Computed values

compound & space group & method & result \\
\hline
Ba6Bi3As & P21/c & r2SCAN+rVV10 & distance to the convex hull 62 meV/atom; cohesive energy E_c 3.57 eV atom⁻¹; calculated density 5.38 g/cm^3; formation energy with SOC -1.157 eV atom⁻¹ \\
Ga1 Mn1 Rh6 & #123 & r2SCAN meta-GGA & net magnetic moment μ 0.0 μB per atom \\
Ni3 Ti1 Zn2 & #164 & r2SCAN meta-GGA & stiffness matrix element C11 290 GPa; stiffness matrix element C12 132 GPa; stiffness matrix element C13 96.2 GPa; stiffness matrix element C33 327 GPa; stiffness matrix element C44 47.8 GPa; stiffness matrix element C14 42.9 GPa \\
MgRu2P2 & I4/mmm & r2SCAN meta-GGA & magnitude of e²qQ/h at the Ru site 0.995 MHz; frequency of the uppermost Ru NQR line 0.299 MHz; zz component of the P electric-field-gradient tensor in its principal axis system 1.30 ×10²¹ V/m²; P quadrupolar asymmetry parameter η_Q 0.00 \\